DFT (r2SCAN) run on TiPt₂CuAl₂ intermetallic (P2/m) finished: shortest interatomic contact = 2.332 Å